Relaxed structures from a DFT study of the etch step (*O)SiF(CH3)2 + HF(g) + NH3(g) → *OH + NH3(g) + SiF2(CH3)2(g) (HF breaking the last Si-O back bond, with NH3 as the proton's relay) on α-cristobalite SiO2(101) with 4.9 single silanols per nm²

They can include metastable forms, forms that only their symmetry keeps from distorting, and reference structures, such as a clean host or a free molecule. Many lattices were held, and may come from another functional. Learned potentials proposed many of the starting structures, and made any amorphous part.

A slab (2 C, 2 F, 25 H, 1 N, 64 O and 33 Si atoms), relaxed in r2SCAN+rVV10 with the first 40 atoms held:
127
Lattice="12.8567 0 0 -2.0524 12.6918 0 0 0 27.5" pbc="T T F"
H 7.08 2.814 6
H 3.353 5.987 6
H -0.375 9.16 6
H 8.755 12.333 6
H 1.73 0.184 6.474
H 10.859 3.357 6.474
H 7.132 6.53 6.474
H 3.405 9.703 6.474
O 5.86 1.102 7.332
O 2.133 4.275 7.332
O 11.262 7.448 7.332
O 7.535 10.621 7.332
Si 6.589 2.542 7.355
Si 2.862 5.715 7.355
Si -0.866 8.888 7.355
Si 8.264 12.061 7.355
Si 2.254 0.295 7.843
O 9.267 0.518 7.773
Si 11.383 3.467 7.843
O 5.539 3.691 7.773
Si 7.656 6.64 7.843
O 1.812 6.864 7.773
Si 3.929 9.813 7.843
O 10.941 10.037 7.773
O 0 2.816 7.898
O 9.129 5.989 7.898
O 5.402 9.162 7.898
O 1.675 12.335 7.898
Si 5.232 0.017 8.345
O 2.383 1.84 8.29
Si 1.505 3.19 8.345
O 11.512 5.013 8.29
Si 10.634 6.363 8.345
O 7.785 8.186 8.29
Si 6.907 9.536 8.345
O 4.058 11.358 8.29
O 7.806 2.577 8.414
O 4.078 5.75 8.414
O 0.351 8.923 8.414
O 9.481 12.096 8.414
Si 9.109 1.72 8.848
Si 10.778 11.237 8.838
O 10.408 2.678 8.866
Si 5.379 4.892 8.858
O 6.682 5.85 8.866
Si 1.65 8.066 8.852
O 2.955 9.02 8.867
O -0.775 12.192 8.87
O 5.234 0.656 9.82
O 1.549 3.819 9.833
O 10.637 7.01 9.828
O 6.919 10.195 9.819
O 8.96 1.117 10.344
O 1.45 7.492 10.348
O 10.548 10.618 10.309
O 5.209 4.326 10.363
Si 4.686 0.429 11.318
O 0.163 2.16 11.309
Si 0.942 3.58 11.306
O 9.301 5.304 11.291
Si 10.051 6.735 11.304
O 5.59 8.494 11.292
Si 6.329 9.931 11.292
O 1.922 11.677 11.421
O 3.646 1.607 11.68
O -0.085 4.773 11.656
O 9.013 7.907 11.728
O 5.288 11.088 11.715
Si -1.671 10.81 11.781
Si 9.508 1.316 11.853
Si 5.738 4.505 11.888
Si 2.013 7.673 11.858
O -0.213 10.141 11.855
O 3.488 7.028 11.982
O 10.977 0.674 12.093
O 7.211 3.868 12.072
O -1.517 12.377 12.132
O 9.607 2.873 12.244
O 5.956 0.55 12.311
O 5.871 6.065 12.296
O 2.16 9.221 12.286
O 7.562 10 12.346
Si 12.534 1.031 12.357
O 2.107 3.597 12.425
Si 8.747 4.239 12.388
O 11.254 6.787 12.379
Si 5.006 7.423 12.366
Si 1.257 10.567 12.405
O 8.537 0.482 12.846
Si 3.429 2.742 12.822
Si -0.295 5.929 12.775
O 1.006 6.882 12.849
Si 8.867 9.13 12.769
O 10.161 10.095 12.818
Si 5.112 12.289 12.792
O 4.709 3.732 12.864
O -0.15 1.518 13.903
O 8.888 4.851 13.881
O 5.198 8.018 13.869
O 1.104 11.077 13.914
H 7.904 11.913 13.93
H 4.769 8.852 14.09
H 0.765 1.569 14.221
H 9.781 4.976 14.227
O -0.671 5.286 14.221
O 4.845 11.683 14.249
O 3.096 2.08 14.259
O 8.662 8.694 14.327
H 1.766 11.664 14.341
H 7.919 8.108 14.518
H 3.731 1.426 14.618
H -0.058 4.66 14.616
H 6.477 2.082 14.78
N 8.15 11.696 14.901
F 4.795 0.09 15
H 8.4 10.702 14.966
H 8.945 12.275 15.166
H 7.292 11.906 15.51
Si 4.411 12.469 15.686
C 6.691 1.631 15.755
H 7.687 1.941 16.073
F 6.06 12.176 16.313
H 5.96 2.062 16.449
H 2.683 11.038 16.783
C 3.695 11.377 17.01
H 4.336 10.511 17.193
H 3.654 11.938 17.95

A slab (16 H, 64 O and 32 Si atoms), relaxed in r2SCAN+rVV10 with the first 40 atoms held:
112
Lattice="12.8567 0 0 -2.0524 12.6918 0 0 0 27.5" pbc="T T F"
H 7.08 2.814 6
H 3.353 5.987 6
H -0.375 9.16 6
H 8.755 12.333 6
H 1.73 0.184 6.474
H 10.859 3.357 6.474
H 7.132 6.53 6.474
H 3.405 9.703 6.474
O 5.86 1.102 7.332
O 2.133 4.275 7.332
O 11.262 7.448 7.332
O 7.535 10.621 7.332
Si 6.589 2.542 7.355
Si 2.862 5.715 7.355
Si -0.866 8.888 7.355
Si 8.264 12.061 7.355
Si 2.254 0.295 7.843
O 9.267 0.518 7.773
Si 11.383 3.467 7.843
O 5.539 3.691 7.773
Si 7.656 6.64 7.843
O 1.812 6.864 7.773
Si 3.929 9.813 7.843
O 10.941 10.037 7.773
O 0 2.816 7.898
O 9.129 5.989 7.898
O 5.402 9.162 7.898
O 1.675 12.335 7.898
Si 5.232 0.017 8.345
O 2.383 1.84 8.29
Si 1.505 3.19 8.345
O 11.512 5.013 8.29
Si 10.634 6.363 8.345
O 7.785 8.186 8.29
Si 6.907 9.536 8.345
O 4.058 11.358 8.29
O 7.806 2.577 8.414
O 4.078 5.75 8.414
O 0.351 8.923 8.414
O 9.481 12.096 8.414
Si 10.781 11.239 8.85
Si 9.106 1.72 8.851
O 10.408 2.675 8.865
Si 5.377 4.892 8.856
O 6.681 5.847 8.866
Si 1.647 8.066 8.852
O 2.956 9.016 8.868
O -0.772 12.193 8.865
O 5.272 0.64 9.834
O 1.544 3.841 9.818
O 10.641 7.003 9.827
O 6.936 10.15 9.836
O 8.925 1.137 10.348
O 1.407 7.508 10.348
O 10.585 10.667 10.345
O 5.172 4.325 10.357
O 0.098 2.151 11.203
O 1.79 11.622 11.227
Si 4.611 0.356 11.273
Si 0.876 3.571 11.255
O 9.2 5.349 11.267
Si 9.992 6.763 11.284
O 5.48 8.494 11.283
Si 6.29 9.898 11.289
O 3.58 1.549 11.621
O -0.149 4.765 11.602
O 8.986 7.974 11.643
O 5.268 11.113 11.613
Si 9.426 1.363 11.872
Si 5.657 4.499 11.895
Si 1.926 7.658 11.873
Si 11.087 10.876 11.87
O 3.397 7.017 12.006
O 10.895 0.744 12.117
O 7.134 3.885 12.095
O -0.304 10.232 12.078
O 9.53 2.925 12.248
O -1.621 12.442 12.246
O 5.759 6.055 12.325
O 2.072 9.215 12.314
O 5.762 0.351 12.415
Si 12.443 1.122 12.352
O 2.04 3.569 12.379
Si 8.669 4.29 12.381
O 11.174 6.764 12.387
Si 4.915 7.428 12.375
O 7.439 9.918 12.422
Si 1.235 10.598 12.361
Si 3.347 2.691 12.749
Si 5.078 12.249 12.747
O 8.381 0.574 12.832
O 4.624 3.677 12.836
Si -0.381 5.882 12.755
O 0.9 6.87 12.843
Si 8.794 9.101 12.8
O 10.037 10.132 12.838
O -0.194 1.826 13.808
O 1.409 11.318 13.819
O 8.808 4.93 13.864
O 5.091 8.033 13.872
H 4.88 8.961 14.022
H 0.712 1.791 14.152
O 2.981 1.975 14.168
H 9.702 5.083 14.199
O -0.722 5.153 14.168
O 4.854 11.504 14.189
H 3.302 1.073 14.293
H -0.434 4.238 14.276
O 8.691 8.461 14.278
H 2.248 11.171 14.27
H 8.059 7.748 14.416
H 5.537 11.625 14.854

A free molecule (2 C, 2 F, 6 H and 1 Si atoms), relaxed in r2SCAN+rVV10:
11
pbc="F F F"
Si -0.031 -0.637 -0.102
C -0.893 0.17 1.31
H -0.181 0.665 1.975
H -1.605 0.921 0.959
H -1.441 -0.57 1.898
C 0.922 0.481 -1.208
H 0.285 1.264 -1.626
H 1.738 0.964 -0.664
H 1.354 -0.081 -2.039
F -1.106 -1.426 -0.976
F 0.958 -1.75 0.471

A slab (2 C, 2 F, 25 H, 1 N, 64 O and 33 Si atoms), relaxed in r2SCAN+rVV10 with the first 40 atoms held:
127
Lattice="12.8567 0 0 -2.0524 12.6918 0 0 0 27.5" pbc="T T F"
H 7.08 2.814 6
H 3.353 5.987 6
H -0.375 9.16 6
H 8.755 12.333 6
H 1.73 0.184 6.474
H 10.859 3.357 6.474
H 7.132 6.53 6.474
H 3.405 9.703 6.474
O 5.86 1.102 7.332
O 2.133 4.275 7.332
O 11.262 7.448 7.332
O 7.535 10.621 7.332
Si 6.589 2.542 7.355
Si 2.862 5.715 7.355
Si -0.866 8.888 7.355
Si 8.264 12.061 7.355
Si 2.254 0.295 7.843
O 9.267 0.518 7.773
Si 11.383 3.467 7.843
O 5.539 3.691 7.773
Si 7.656 6.64 7.843
O 1.812 6.864 7.773
Si 3.929 9.813 7.843
O 10.941 10.037 7.773
O 0 2.816 7.898
O 9.129 5.989 7.898
O 5.402 9.162 7.898
O 1.675 12.335 7.898
Si 5.232 0.017 8.345
O 2.383 1.84 8.29
Si 1.505 3.19 8.345
O 11.512 5.013 8.29
Si 10.634 6.363 8.345
O 7.785 8.186 8.29
Si 6.907 9.536 8.345
O 4.058 11.358 8.29
O 7.806 2.577 8.414
O 4.078 5.75 8.414
O 0.351 8.923 8.414
O 9.481 12.096 8.414
Si 9.106 1.726 8.849
Si 5.372 4.89 8.848
O 10.415 2.67 8.867
O 6.679 5.841 8.866
Si 1.653 8.066 8.851
O 2.953 9.026 8.863
Si 10.778 11.234 8.852
O -0.776 12.192 8.868
O 5.277 0.654 9.827
O 1.503 3.81 9.836
O 10.718 6.993 9.824
O 6.913 10.169 9.832
O 5.114 4.292 10.324
O 1.484 7.494 10.348
O 10.564 10.641 10.341
O 8.915 1.197 10.37
O 9.237 5.299 11.157
O 1.743 11.683 11.212
Si 4.6 0.396 11.262
Si 0.89 3.61 11.313
Si 10.036 6.708 11.253
O 5.485 8.513 11.29
Si 6.291 9.914 11.299
O 0.124 2.173 11.359
O 9 7.918 11.539
O 3.588 1.602 11.606
O -0.117 4.811 11.666
O 5.311 11.148 11.673
Si 5.668 4.483 11.833
Si 9.399 1.423 11.893
O 7.145 3.847 11.932
Si 1.962 7.707 11.882
Si 11.059 10.816 11.873
O 3.426 7.075 12.133
O -0.309 10.229 12.067
O 10.851 0.767 12.152
O 5.808 6.048 12.201
O 2.102 9.281 12.247
Si 8.634 4.341 12.324
Si 1.226 10.629 12.335
O -1.703 12.384 12.257
O 5.752 0.382 12.403
Si 12.413 1.084 12.406
O 9.511 2.964 12.372
O 2.091 3.627 12.394
O 11.142 6.709 12.427
Si 4.977 7.422 12.389
O 7.481 9.905 12.393
Si 8.779 8.993 12.725
Si 3.381 2.728 12.758
O 4.676 3.695 12.842
Si -0.343 5.93 12.839
O 0.891 6.98 12.829
O 10.045 10.004 12.84
Si 5.059 12.293 12.782
O 8.354 0.646 12.87
O 8.66 5.162 13.711
O 1.4 11.334 13.803
O 12.545 1.632 13.942
O 5.211 8.012 13.886
H 8.639 7.238 14.097
O 8.449 8.193 14.105
H 0.55 1.963 14.232
O 3.033 1.994 14.17
H 6.133 8.019 14.18
O 4.851 11.641 14.247
H 3.304 1.072 14.255
O -0.409 5.286 14.296
H 2.23 11.136 14.252
H 9.29 4.872 14.448
H 11.615 4.974 14.725
H 7.886 11.591 14.681
H 9.31 1.658 14.815
H 10.975 1.654 14.987
H 7.509 9.988 15.307
N 10.085 1.963 15.402
F 10.278 4.412 15.431
H 10.137 3.093 15.452
C 7.399 11.057 15.504
Si 5.631 11.547 15.684
F 7.72 0.368 16.255
H 9.951 1.551 16.32
H 4.497 9.508 16.381
H 7.947 11.271 16.428
C 4.627 10.504 16.815
H 3.637 10.937 16.977
H 5.106 10.39 17.791

A slab (2 C, 2 F, 25 H, 1 N, 64 O and 33 Si atoms), relaxed in r2SCAN+rVV10 with the first 40 atoms held:
127
Lattice="12.8567 0 0 -2.0524 12.6918 0 0 0 27.5" pbc="T T F"
H 7.08 2.814 6
H 3.353 5.987 6
H -0.375 9.16 6
H 8.755 12.333 6
H 1.73 0.184 6.474
H 10.859 3.357 6.474
H 7.132 6.53 6.474
H 3.405 9.703 6.474
O 5.86 1.102 7.332
O 2.133 4.275 7.332
O 11.262 7.448 7.332
O 7.535 10.621 7.332
Si 6.589 2.542 7.355
Si 2.862 5.715 7.355
Si -0.866 8.888 7.355
Si 8.264 12.061 7.355
Si 2.254 0.295 7.843
O 9.267 0.518 7.773
Si 11.383 3.467 7.843
O 5.539 3.691 7.773
Si 7.656 6.64 7.843
O 1.812 6.864 7.773
Si 3.929 9.813 7.843
O 10.941 10.037 7.773
O 0 2.816 7.898
O 9.129 5.989 7.898
O 5.402 9.162 7.898
O 1.675 12.335 7.898
Si 5.232 0.017 8.345
O 2.383 1.84 8.29
Si 1.505 3.19 8.345
O 11.512 5.013 8.29
Si 10.634 6.363 8.345
O 7.785 8.186 8.29
Si 6.907 9.536 8.345
O 4.058 11.358 8.29
O 7.806 2.577 8.414
O 4.078 5.75 8.414
O 0.351 8.923 8.414
O 9.481 12.096 8.414
Si 9.106 1.723 8.849
Si 5.368 4.888 8.846
O 10.409 2.677 8.867
O 6.681 5.835 8.87
Si 1.655 8.069 8.855
O 2.957 9.024 8.864
Si 10.777 11.238 8.851
O -0.774 12.191 8.867
O 5.302 0.651 9.825
O 1.516 3.826 9.832
O 10.65 6.981 9.831
O 6.96 10.155 9.837
O 5.073 4.275 10.308
O 10.552 10.669 10.346
O 8.931 1.156 10.354
O 1.499 7.524 10.369
O 1.817 11.623 11.185
Si 4.65 0.346 11.262
O 0.15 2.149 11.302
Si 0.929 3.574 11.312
Si 10.064 6.745 11.311
O 5.623 8.432 11.281
Si 6.355 9.874 11.307
O 9.303 5.317 11.373
O 3.606 1.525 11.61
O 5.314 11.063 11.649
O -0.074 4.763 11.729
O 9.035 7.934 11.667
O 7.162 3.753 11.779
Si 5.685 4.409 11.797
Si 9.431 1.339 11.878
Si 2.035 7.709 11.89
Si -1.749 10.837 11.857
O -0.272 10.201 11.966
O 10.906 0.723 12.102
O 3.507 7.085 12.082
O 5.85 5.96 12.202
O 9.531 2.886 12.347
Si 8.6 4.228 12.342
O 2.121 9.266 12.335
Si 1.244 10.619 12.324
O -1.617 12.4 12.27
O 5.804 0.338 12.398
Si 12.451 1.08 12.383
O 2.134 3.563 12.391
O 11.283 6.823 12.363
Si 5.067 7.363 12.373
O 7.518 9.915 12.433
O 8.401 0.542 12.837
Si 3.418 2.653 12.756
O 4.724 3.609 12.83
Si -0.277 5.957 12.81
Si 8.837 9.057 12.82
Si 5.097 12.209 12.765
O 1.021 6.912 12.852
O 10.113 10.057 12.861
O 1.317 11.424 13.739
O -0.27 1.719 13.89
O 8.403 4.731 13.854
O 5.283 7.937 13.875
H 3.258 0.958 14.182
H 0.643 1.855 14.187
O 3.082 1.911 14.169
H 6.199 7.996 14.181
O 4.929 11.518 14.203
O -0.567 5.355 14.281
H 8.995 5.387 14.323
O 8.533 8.38 14.261
H 1.854 11.082 14.468
H 9.123 7.696 14.631
H 11.502 5.796 14.7
H 9.717 3.148 14.767
H 11.366 3.359 14.838
F 10.015 6.061 15.227
N 10.486 3.482 15.353
H 10.311 4.526 15.495
Si 4.61 11.413 15.786
F 3.029 11.067 15.885
H 6.337 1.142 16.07
H 5.166 9.069 16.115
H 10.521 2.969 16.228
H 6.6 10.083 16.31
C 5.531 10.011 16.533
C 6.895 0.363 16.598
H 7.954 0.642 16.589
H 6.56 0.35 17.639
H 5.408 9.978 17.619

A slab (2 C, 2 F, 25 H, 1 N, 64 O and 33 Si atoms), relaxed in r2SCAN+rVV10 with the first 40 atoms held:
127
Lattice="12.8567 0 0 -2.0524 12.6918 0 0 0 27.5" pbc="T T F"
H 7.08 2.814 6
H 3.353 5.987 6
H -0.375 9.16 6
H 8.755 12.333 6
H 1.73 0.184 6.474
H 10.859 3.357 6.474
H 7.132 6.53 6.474
H 3.405 9.703 6.474
O 5.86 1.102 7.332
O 2.133 4.275 7.332
O 11.262 7.448 7.332
O 7.535 10.621 7.332
Si 6.589 2.542 7.355
Si 2.862 5.715 7.355
Si -0.866 8.888 7.355
Si 8.264 12.061 7.355
Si 2.254 0.295 7.843
O 9.267 0.518 7.773
Si 11.383 3.467 7.843
O 5.539 3.691 7.773
Si 7.656 6.64 7.843
O 1.812 6.864 7.773
Si 3.929 9.813 7.843
O 10.941 10.037 7.773
O 0 2.816 7.898
O 9.129 5.989 7.898
O 5.402 9.162 7.898
O 1.675 12.335 7.898
Si 5.232 0.017 8.345
O 2.383 1.84 8.29
Si 1.505 3.19 8.345
O 11.512 5.013 8.29
Si 10.634 6.363 8.345
O 7.785 8.186 8.29
Si 6.907 9.536 8.345
O 4.058 11.358 8.29
O 7.806 2.577 8.414
O 4.078 5.75 8.414
O 0.351 8.923 8.414
O 9.481 12.096 8.414
Si 9.107 1.72 8.845
Si 10.776 11.235 8.847
O 10.407 2.679 8.867
Si 5.376 4.89 8.851
O 6.682 5.842 8.869
Si 1.656 8.068 8.858
O 2.956 9.025 8.865
O -0.777 12.193 8.866
O 5.307 0.659 9.82
O 1.481 3.848 9.831
O 10.6 6.994 9.82
O 6.948 10.192 9.816
O 8.944 1.117 10.335
O 5.153 4.289 10.335
O 10.559 10.632 10.329
O 1.514 7.524 10.377
O 1.805 11.665 11.196
Si 4.65 0.381 11.259
O 0.127 2.199 11.324
Si 0.915 3.619 11.326
Si 10.065 6.832 11.329
O 5.66 8.479 11.299
Si 6.353 9.94 11.291
O 9.327 5.403 11.511
O 3.619 1.578 11.584
O 5.286 11.112 11.621
O 9.039 8.022 11.68
Si 5.732 4.453 11.839
O -0.083 4.792 11.81
Si -1.726 10.83 11.829
Si 9.458 1.326 11.851
O 7.215 3.819 11.93
Si 2.068 7.733 11.893
O -0.255 10.185 11.957
O 10.927 0.69 12.095
O 3.545 7.125 12.088
O -1.554 12.411 12.149
O 9.605 2.885 12.239
O 5.877 6.008 12.235
Si 12.476 1.051 12.339
O 11.365 6.978 12.268
O 2.149 9.295 12.315
Si 1.251 10.635 12.32
O 5.801 0.39 12.398
O 2.144 3.608 12.377
Si 8.701 4.225 12.426
Si 5.1 7.417 12.395
O 7.536 10.055 12.383
Si 3.427 2.696 12.737
O 8.409 0.573 12.822
O 4.732 3.649 12.839
Si -0.281 6.06 12.812
Si 8.814 9.161 12.821
Si 5.095 12.25 12.753
O 1.073 6.931 12.879
O 10.122 10.126 12.871
O 1.323 11.427 13.744
O -0.196 1.583 13.887
O 5.317 8.004 13.891
O 8.743 4.57 14.003
O 3.06 1.932 14.137
H 3.291 0.991 14.161
H 0.726 1.705 14.164
H 6.239 8.131 14.168
O 8.436 8.518 14.249
O 4.928 11.55 14.184
O -0.72 5.59 14.307
H 9.14 5.448 14.358
H 1.835 11.046 14.473
H 11.29 6.086 14.599
H 9.023 7.787 14.59
H 11.373 2.532 14.776
H 9.995 3.583 14.778
H 11.541 4.192 14.921
F 9.907 6.522 14.912
N 10.933 3.37 15.188
F 3.051 10.875 15.824
Si 4.575 11.428 15.759
H 5.896 1.068 16.024
H 10.866 3.288 16.197
H 5.366 9.173 16.209
H 6.701 10.326 16.276
C 6.603 0.409 16.539
H 7.59 0.876 16.481
C 5.654 10.171 16.552
H 6.314 0.36 17.592
H 5.577 10.195 17.642

A slab (2 C, 1 F, 21 H, 64 O and 33 Si atoms), relaxed in r2SCAN+rVV10 with the first 40 atoms held:
121
Lattice="12.8567 0 0 -2.0524 12.6918 0 0 0 27.5" pbc="T T F"
H 7.08 2.814 6
H 3.353 5.987 6
H -0.375 9.16 6
H 8.755 12.333 6
H 1.73 0.184 6.474
H 10.859 3.357 6.474
H 7.132 6.53 6.474
H 3.405 9.703 6.474
O 5.86 1.102 7.332
O 2.133 4.275 7.332
O 11.262 7.448 7.332
O 7.535 10.621 7.332
Si 6.589 2.542 7.355
Si 2.862 5.715 7.355
Si -0.866 8.888 7.355
Si 8.264 12.061 7.355
Si 2.254 0.295 7.843
O 9.267 0.518 7.773
Si 11.383 3.467 7.843
O 5.539 3.691 7.773
Si 7.656 6.64 7.843
O 1.812 6.864 7.773
Si 3.929 9.813 7.843
O 10.941 10.037 7.773
O 0 2.816 7.898
O 9.129 5.989 7.898
O 5.402 9.162 7.898
O 1.675 12.335 7.898
Si 5.232 0.017 8.345
O 2.383 1.84 8.29
Si 1.505 3.19 8.345
O 11.512 5.013 8.29
Si 10.634 6.363 8.345
O 7.785 8.186 8.29
Si 6.907 9.536 8.345
O 4.058 11.358 8.29
O 7.806 2.577 8.414
O 4.078 5.75 8.414
O 0.351 8.923 8.414
O 9.481 12.096 8.414
Si 9.106 1.721 8.849
Si 10.777 11.239 8.845
O 10.409 2.676 8.866
Si 5.374 4.891 8.851
O 6.681 5.843 8.868
Si 1.652 8.068 8.855
O 2.957 9.02 8.866
O -0.772 12.189 8.868
O 5.294 0.649 9.826
O 1.523 3.823 9.831
O 10.67 6.987 9.832
O 6.935 10.145 9.842
O 8.917 1.147 10.345
O 5.142 4.306 10.338
O 10.54 10.658 10.333
O 1.46 7.523 10.363
O 1.799 11.638 11.199
Si 4.632 0.363 11.264
O 0.112 2.15 11.272
Si 0.895 3.568 11.296
O 9.202 5.333 11.26
Si 10.024 6.728 11.283
O 5.533 8.458 11.293
Si 6.3 9.882 11.3
O 3.596 1.553 11.596
O 9.013 7.943 11.627
O -0.115 4.773 11.665
O 5.293 11.093 11.654
Si -1.754 10.854 11.835
Si 9.43 1.345 11.868
Si 5.67 4.463 11.86
Si 1.964 7.701 11.895
O 7.147 3.825 11.994
O -0.29 10.197 11.96
O 10.893 0.698 12.072
O 3.426 7.048 12.082
O -1.618 12.41 12.234
O 9.551 2.905 12.274
Si 8.665 4.251 12.345
O 5.804 6.019 12.28
O 2.089 9.258 12.331
Si 1.224 10.621 12.325
O 5.782 0.365 12.403
Si 12.431 1.084 12.372
O 2.078 3.551 12.398
O 11.178 6.724 12.411
Si 4.966 7.401 12.394
O 7.466 9.88 12.427
O 8.382 0.577 12.826
Si 3.385 2.668 12.754
O 4.661 3.662 12.839
Si -0.328 5.911 12.806
Si 8.826 9.078 12.762
O 10.091 10.077 12.838
Si 5.082 12.245 12.769
O 0.918 6.933 12.851
O 1.287 11.413 13.746
O 12.548 1.699 13.868
O 8.85 4.838 13.852
O 5.093 8.021 13.888
H 8.521 5.725 14.036
H 3.2 0.945 14.147
H 0.573 1.914 14.198
O 3.107 1.909 14.168
H 5.969 8.294 14.184
O 8.589 8.356 14.212
O 4.924 11.551 14.212
O -0.467 5.282 14.289
H 11.65 4.684 14.439
H 1.813 11.056 14.478
H 9.313 8.395 14.841
H 5.489 1.238 15.56
F 2.99 10.972 15.827
Si 4.441 11.697 15.756
H 7.168 1.338 16.095
C 6.238 0.772 16.208
H 5.584 9.678 16.503
C 5.566 10.72 16.835
H 6.586 11.111 16.79
H 5.901 0.882 17.242
H 5.241 10.735 17.878
